Calculated properties

Pt-Ag compound Pt$_{5}$Ag$_{6}$ (C2/m, monoclinic), (100) surface plane, film thickness 9.1 Å by r2SCAN+SOC => work function 5.21 eV
Ir-Ag-Cu-Al compound IrAg$_{2}$CuAl$_{4}$ (P3m1, trigonal), (11$\bar{2}$0) surface plane, film thickness 8.4 Å by r²SCAN (remark: doubtful: the cells may differ in a second way, such as a distortion that only some of them made, so their differences needn't come from the stated change) => work function 4.51 eV
SrIrZn2 (R-3m), (11-20) surface, 8.6 Å film by r²SCAN => work function 3.72 eV
Ru2PtAg (R3m), (11-20) surface, 8.1 Å film by r²SCAN => work function 4.57 eV
Sr-Ir-Pd compound Sr$_{4}$IrPd (C2/c, monoclinic), (001) surface plane, film thickness 12.8 Å by r²SCAN => work function 2.50 eV
CaMnRuGe$_{2}$ (calcium manganese ruthenium germanide) (I$\bar{4}$m2, tetragonal), (100) surface plane, film thickness 8.0 Å by r²SCAN => work function 4.01 eV
Na$_{5}$GaGe$_{2}$ (sodium gallium germanide) (P2$_{1}$/m, monoclinic), (100) surface plane, film thickness 11.1 Å by LDA => work function 2.76 eV
Ca2PtAu (P21/m), (110) surface, 10.2 Å film by SCAN+rVV10 => work function 4.07 eV
Ni4AgAl5 (P4/mmm), (101) surface, 11.3 Å film by r2SCAN+rVV10 => work function 4.41 eV
Mg-Ni-Ga compound MgNi$_{6}$Ga$_{8}$ (R$\bar{3}$, rhombohedral), (10$\bar{1}$1) surface plane, film thickness 11.2 Å by r2SCAN+rVV10 => work function 4.63 eV
Y-Ni-Sn compound Y$_{3}$NiSn$_{5}$ (P$\bar{6}$2m, hexagonal), (10$\bar{1}$0) surface plane, film thickness 6.6 Å by SG4 => work function 3.10 eV
Nb-Ga compound NbGa (I4$_{1}$/amd, tetragonal), (001) surface plane, film thickness 14.8 Å by r2SCAN+D3(BJ)-ATM => work function 4.02 eV
Cs-K-Au compound CsK$_{2}$Au$_{2}$ (Cmc2$_{1}$, orthorhombic), (100) surface plane, film thickness 5.1 Å by HSE => work function 1.76 eV
Ca-Rh-Bi compound CaRhBi$_{2}$ (P4/nmm, tetragonal), (100) surface plane, film thickness 6.8 Å by GGA-PBEsol => work function 3.67 eV
Mg-La-Pd compound Mg$_{2}$LaPd (Cmcm, orthorhombic), (110) surface plane, film thickness 11.9 Å by r2SCAN+SOC => work function 3.58 eV
CaMgYZn (P4mm), (110) surface, 10.1 Å film by r2SCAN+SOC => work function 3.16 eV